{"formula": "Cs6OCl4", "sg": "R-3c", "case": "holes", "xc": "HSE06+SOC", "remark": "The holes are so heavy that they may hop rather than move in bands, which the calculation assumes", "highest power factor over relaxation time (300 K) [×10¹⁰ W/(m K² s)]": 3.6, "highest power factor over relaxation time (600 K) [×10¹⁰ W/(m K² s)]": 2.1, "highest power factor over relaxation time (900 K) [×10¹⁰ W/(m K² s)]": 1.4}
{"formula": "lanthanum titanium oxide (La4Ti3O12)", "sg": "#148", "case": "valence-band holes", "xc": "r2SCAN+SOC", "Seebeck coefficient at 900 K (doping 1e+18 per cm³) [μV/K]": 828, "Seebeck coefficient at 900 K (doping 1e+19 per cm³) [μV/K]": 630, "Seebeck coefficient at 900 K (doping 1e+20 per cm³) [μV/K]": 431, "Seebeck coefficient at 900 K (doping 1e+21 per cm³) [μV/K]": 235}
{"formula": "Cd2SeS", "sg": "I-42d", "xc": "r2SCAN+rVV10", "energy above hull [meV/atom]": 4, "cohesive energy [eV/atom]": 2.86, "density [g/cm³]": 5.23}
{"formula": "Mg2TeSe", "sg": "#8", "xc": "r2SCAN+rVV10", "volume [Å³/atom]": 29.5}
{"formula": "artroeite (PbAlO2H2F3)", "xc": "r2SCAN+rVV10", "rms displacement along one axis at 298 K (Pb) [Å]": 0.106, "rms displacement along one axis at 298 K (Al) [Å]": 0.094, "rms displacement along one axis at 298 K (O) [Å]": 0.102, "rms displacement along one axis at 298 K (H) [Å]": 0.152, "rms displacement along one axis at 298 K (F) [Å]": 0.124}
{"formula": "HfFeGe", "sg": "P-62m", "xc": "DFT-r2SCAN", "mean on site force constant (Hf) [N/m]": 186, "mean on site force constant (Fe) [N/m]": 132, "mean on site force constant (Ge) [N/m]": 203}
{"formula": "platinum tin sulfide (PtSnS4)", "sg": "#10", "xc": "r2SCAN+rVV10", "energy above hull [meV/atom]": 7, "cohesive energy [eV/atom]": 4.15, "density [g/cm³]": 5.85, "formation energy with spin-orbit coupling [eV/atom]": -0.498}
{"formula": "half-Heusler BiCoZr", "xc": "DFT-r2SCAN", "electron Frohlich coupling": 0.478, "electron polaron binding [meV]": 16, "electron polaron mass [m_e]": 1.7, "hole Frohlich coupling": 0.416, "hole polaron binding [meV]": 14, "hole polaron mass [m_e]": 1.4}
{"formula": "iron gallium germanide (Fe6GaGe)", "sg": "#123", "xc": "DFT-PBEsol", "plasma energy (carriers by spin, majority) [eV]": 1.6, "states at Fermi level (carriers by spin, majority) [per eV per atom]": 0.068, "electron phonon coupling lambda (carriers by spin, majority)": 0.052, "transport electron phonon coupling (carriers by spin, majority)": 0.056, "plasma energy (carriers by spin, minority) [eV]": 2.6, "states at Fermi level (carriers by spin, minority) [per eV per atom]": 0.40}
{"formula": "Gd2Si2O7 (gadolinium disilicate)", "sg": "#14", "xc": "r2SCAN and HSE06", "electronic permittivity": 3.35, "ionic permittivity": 9.71, "refractive index": 1.83, "birefringence": 0.029, "reflectance below the gap": 0.086, "electronic polarisability [Å³ per formula unit]": 13.7}
{"formula": "palladium platinum fluoride (PdPtF6)", "sg": "#148", "xc": "DFT-r2SCAN", "highest mode slope [cm-1/GPa]": 4.2, "highest mode Gruneisen parameter": 0.31, "least Gruneisen parameter of modes from 50 cm-1": 0.19, "bulk modulus [GPa]": 41}
{"formula": "Be2GeSiP4", "sg": "#82", "case": "at a temperature of 300 K", "xc": "DFT-r2SCAN", "frequency below which heat is carried in 100 nm grains (50%) [cm-1]": 124, "frequency below which heat is carried in 100 nm grains (90%) [cm-1]": 268}
{"formula": "half-Heusler SnPtTh", "xc": "DFT-r2SCAN", "strongest Raman line [cm-1]": 108, "strongest Raman line percent of area": 99, "strongest Raman line efficiency [×10⁻⁹ per cm per sr]": 39000, "total Raman efficiency [×10⁻⁹ per cm per sr]": 40000, "mean electronic permittivity": 21.94}
{"formula": "CrMoSe4", "sg": "P-6m2", "case": "at 600 K", "xc": "r2SCAN+rVV10", "median speed (heat carriers along the worst direction) [km/s]": 1.1, "median lifetime (heat carriers along the worst direction) [ps]": 37}
{"formula": "YPdSn", "sg": "P-62m", "xc": "PBEsol+SOC", "resistivity at 300 K [μΩ cm]": 32.0}
{"formula": "MgZrSe2", "sg": "P63/mmc", "xc": "DFT-r2SCAN", "static dielectric constant": 17.6}
{"formula": "CoNi4", "sg": "R-3m", "xc": "DFT-r2SCAN", "thermal expansion at 300 K (a) [ppm/K]": 11.8, "thermal expansion at 300 K (b) [ppm/K]": 11.8, "thermal expansion at 300 K (c) [ppm/K]": 10.5}
{"formula": "InAsS4", "sg": "#82", "xc": "r2SCAN+rVV10", "isochoric specific heat at 298 K [J/(g K)]": 0.420}
{"formula": "MoTeS", "sg": "R3m", "case": "at 300 K", "xc": "r2SCAN+rVV10", "median speed (heat carriers along the worst direction) [km/s]": 1.5, "median lifetime (heat carriers along the worst direction) [ps]": 99}
{"formula": "BeSiAsP", "sg": "#9", "case": "at a temperature of 300 K", "xc": "DFT-r2SCAN", "frequency below which heat is carried in 100 nm grains (50%) [cm-1]": 116, "frequency below which heat is carried in 100 nm grains (90%) [cm-1]": 213}
{"formula": "CuInTe2", "sg": "I-42d", "xc": "r2SCAN+SOC", "remark": "The undoped crystal's own electrons and holes change the coefficient by 10 μV/K or more up to 10¹⁸ per cm³ at 600 K and up to 10¹⁹ at 900 K, and the second set's often at heavier doping and lower temperature too. Those values, of which some even have their sign reversed, hang on the gap, and on giving electrons and holes the same relaxation time. r2SCAN usually makes a gap too narrow. HSE06 gives these bands a gap of 0.80 eV", "undoped carriers of each sign (300 K) [per cm³]": 5.2e+15, "undoped carriers of each sign (600 K) [per cm³]": 3.3e+17, "undoped carriers of each sign (900 K) [per cm³]": 2.2e+18}
{"formula": "magnesium zirconium nitride (MgZrN2)", "sg": "#141", "case": "at a temperature of 300 K", "xc": "DFT-r2SCAN", "lattice thermal conductivity (a) [W/(m K)]": 13, "lattice thermal conductivity (b) [W/(m K)]": 13, "lattice thermal conductivity (c) [W/(m K)]": 10}
{"formula": "LiGaO2", "sg": "Pna21", "case": "holes", "xc": "r2SCAN+SOC", "Seebeck coefficient at 600 K (doping 1e+18 per cm³) [μV/K]": 748, "Seebeck coefficient at 600 K (doping 1e+19 per cm³) [μV/K]": 550, "Seebeck coefficient at 600 K (doping 1e+20 per cm³) [μV/K]": 356, "Seebeck coefficient at 600 K (doping 1e+21 per cm³) [μV/K]": 184}
{"formula": "NaCaSiO4H", "sg": "#4", "xc": "DFT-r2SCAN", "elastic constant (C44) [GPa]": 51.8, "elastic constant (C55) [GPa]": 57.4, "elastic constant (C66) [GPa]": 54.3, "elastic constant (C15) [GPa]": -0.5, "elastic constant (C25) [GPa]": 9.0, "elastic constant (C35) [GPa]": 12.4}